Task: estimate the HSE06 result for diffusion of the Y(In)-V(In) complex in zinc blende indium phosphide (F-43m, cubic) (path: the lowest for long-range travel, charge -3) (remark: a rival form or path lies close; the same calculation in r2SCAN missed its lab check).
Answer: lowest principal value of the saddle's elastic dipole less the ground state's orientation average (positive if it expands the crystal) -6.4 eV, middle principal value of the saddle's elastic dipole less the ground state's orientation average (positive if it expands the crystal) 0.5 eV and highest principal value of the saddle's elastic dipole less the ground state's orientation average (positive if it expands the crystal) 3.3 eV

Task: estimate the LAK on r2SCAN geometries result for a Ga atom (with a share of the trapped electrons; neighbours O at 1.89, 1.91 and 1.99 Å; nearest metal Zn at 2.37 Å; 4.7 Å from the defect) at interstitial H (charge -1; as a hydroxyl; nearest metals Zn at 2.4 Å, Zn at 2.5 Å, Zn at 2.6 Å, Zn at 2.6 Å and Ga at 3.2 Å) in amorphous Ga-Zn oxide (Ga:Zn = 1:2) (remark: such values missed their lab check; a learned potential made the glass; metals trap two of the electrons, and in HSE06 such forms are almost never as stable as charge +1; includes a lasting rearrangement of the glass).
Answer: quadrupole coupling C_Q of ⁷¹Ga 24.7 MHz and field-gradient asymmetry η 0.67

Q: What does PBEsol give for the band of the O-H stretch of OH bonded to Hf (one mode per cell) at the reacting site after the step Hf-O-H* + ZnEt2 → Hf-O-ZnEt* + C2H6 (earlier: HfCl4 binds at O-H and loses Cl as HCl, then H2O replaces the grafted group's Cl with OH, releasing HCl (three times)) on α-cristobalite SiO2(101) surface with 4.9 single silanol groups per nm² (1.6 nm² surface cell) (remark: another conformer than in r2SCAN+rVV10; the product may have lower forms)?
A: The mean length of the stretching bonds is 0.969 Å.

Task: estimate the LAK on r2SCAN geometries result for an O atom (bonded to 1 Ga and 3 Zn; 2.95 Å from the defect) at an O vacancy holding one H (charge -1; as H on metal; the missing O was bonded to 2 Ga and 1 Zn; nearest metals Ga at 1.5 Å, Ga at 1.6 Å, Zn at 2.0 Å, Ga at 3.5 Å and Zn at 3.5 Å) in amorphous In-Ga-Zn oxide (In:Ga:Zn = 1:3:2) (remark: such values missed their lab check; a learned potential made the glass; metals trap two of the electrons, and in HSE06 such forms are almost never as stable as charge +1; the sign means little, as η is near 1).
Answer: quadrupole coupling C_Q of ¹⁷O 3.23 MHz

Task: estimate the PBEsol on rescaled r2SCAN geometries result for a free-standing (001) slab, 1.78 nm thick, of titanium disilicide (TiSi2) (Cmcm, orthorhombic) (thickness of 10 atomic planes) (remark: not checked against measurements).
Answer: excess energy over the bulk crystal (0 K) 0.177 eV/atom and excess energy per nominal surface area (0 K) 1.80 J/m²

Q: What does RPBE//rev-vdW-DF2 give for Ir(hfac)(CO)2 adsorbed on Ir(111) precovered with 6.2 CH3 per nm² (1.61 nm² cell, hfac: hexafluoroacetylacetonate) (remark: the same calculation in rev-vdW-DF2 missed its lab check on clean surfaces)?
A: The adsorption energy (negative if bound) is 1.07 eV and the change in adsorption energy from the clean surface (positive if weaker) is 1.14 eV.

Task: estimate the r2SCAN result for an O atom (bonded to 3 In and 1 Ga; 3.91 Å from the defect) at an O vacancy (charge +2; the missing O was bonded to 3 In and 1 Ga; nearest metals Ga at 2.3 Å, In at 2.3 Å, In at 2.4 Å, In at 2.7 Å and Ga at 2.9 Å) in amorphous In-Ga-O with In:Ga = 1:2 (remark: not checked against measurements; a learned potential made the glass; without the cell's charged background, about 0.2 eV higher per unit of positive charge; with the core hole its sign may differ).
Answer: initial-state O 1s binding-energy shift (relative to its element's mean in the defect-free film) -0.43 eV and initial-state O 1s binding-energy shift (relative to the same atom without the defect) -0.20 eV

Q: What does HSEsol give for Mg on Ga's site next to Si on Ga's site in beta-Ga2O3 (C2/m) (in its lowest form at each charge) (remark: not checked against measurements)?
A: The transition level above valence band (+1/0) is 0.40 eV, the pressure coefficient of the transition level's height above the valence band (+1/0) is -7 meV/GPa and the pressure coefficient of the transition level's depth below the conduction band (+1/0) is 51 meV/GPa.

Q: What does HSE06 on r2SCAN geometries give for InAs (F-43m) with Sn on 3.12% of the As sites (5.6×10²⁰ cm⁻³) (periodic array of neutral dopants, at the undoped r2SCAN+rVV10 lattice, no spin-orbit coupling) (remark: this method missed its lab check)?
A: The rise of the absorption edge (undoped host with as many holes in rigid bands) is 0.387 eV, the optical effective mass (undoped host with as many holes in rigid bands) is 0.450 m_e and the unscreened plasma energy (undoped host with as many holes in rigid bands) is 1.30 eV.

Q: What does HSE06 ΔSCF on r2SCAN+rVV10 geometries give for an O atom (bonded to C; accepting an H bond from O) of intact adsorbed CO2 on hydroxylated monoclinic HfO2(001), with 7.6 bridging OH per nm² (coverage 0.95 per nm²) (remark: not checked against measurements; a bond of the surface opens)?
A: The core-level O 1s binding-energy shift (relative to O bonded to C in gaseous CO2) is -5.14 eV.

Q: What does PBEsol on HSE06 geometries give for a complex of an iron-for-gallium substitution and the nitrogen self-interstitial in wurtzite gallium nitride (charge +2, spin 2, about C1 symmetry, nucleus: Ga with 4 N at 1.94 to 1.97 Å, 3.26 Å from the atom with the most spin) (remark: may be spin-contaminated; the sign means little, as η is near 1)?
A: The quadrupole coupling eQVzz/h of ⁶⁹Ga is 6.68 MHz.

Q: What does transition-state theory on rev-vdW-DF2//r2SCAN+rVV10 give for the reaction Bi (adatom) + P (top layer) → Bi (top layer) + P (adatom) (an adatom's exchange into the top layer) on clean InP (110) facet (1.47 nm² supercell) (remark: not checked against measurements)?
A: The log10 of the rate constant of crossing the barrier in s⁻¹ (400 °C) is 5.3, the log10 of the rate constant of crossing the barrier in s⁻¹ (550 °C) is 6.7 and the log10 of the rate constant of crossing the barrier in s⁻¹ (700 °C) is 7.6.

Q: What does r2SCAN give for solute Re atoms in tungsten disilicide (WSi2) (I4/mmm, tetragonal) (chemical-potential range limited by precipitation of the pure elements or by vacancies forming spontaneously, without other compounds as competing phases) (remark: not checked against measurements; may not be converged with the cell's size; this route is in doubt)?
A: The equilibrium activation energy of diffusion as an interstitial, from its most stable site (W-rich) is 9.69 eV and the equilibrium activation energy of diffusion as an interstitial, from its most stable site (Si-rich) is 10.62 eV.

Task: estimate the RPBE//r2SCAN+rVV10 result for the reaction Pb* + 2 F* + Ga(NMe2)3(g) → Pb vacancy + PbF(NMe2)(g) + GaF(NMe2)2(g) at a top Pb atom (originally bonded to 7 F) on β-PbF2(111) (1.35 nm² cell) (remark: r2SCAN+rVV10 missed its lab check on which materials etch; may include a rearrangement of the surface; the vacancy's form may be peculiar to r2SCAN+rVV10).
Answer: overall reaction energy per atom removed 2.83 eV

Task: estimate the TASK result for an N vacancy with added F near the interface of Al2SiO5 on GaN(0001) (0.8 Å into the GaN from interface 2, the N face, (000-1), of GaN against Al2SiO5) (remark: one site in one model; includes a wider rearrangement of the stack; its depth differs with its charge; the same calculation in HSE06 missed its lab check).
Answer: transition level above valence band of GaN (+2/0) 2.10 eV

Task: estimate the r2SCAN-D4/SMD//B3LYP-D4 result for HF2⁻-mediated W–O bond scission in the WO3 model cluster WO2(OH)-OWO2OH in water (1 supplementary explicit water, [etchant] 1 mol/L, the new group coordinating to the metal as the first step) (remark: this method missed its lab check; the change with temperature is unreliable; the metal has fewer neighbors than in many solids, so may react far more easily than its film; the metal may hold too few waters; with so few waters the barrier may be far off; ωB97M-V's barriers on metals are below measured ones; forms with a further bridge, which can be much lower, were left out).
Answer: log10 of the Eyring rate per bond in s⁻¹ (80 °C, 1 mol/L of etchant) 8.0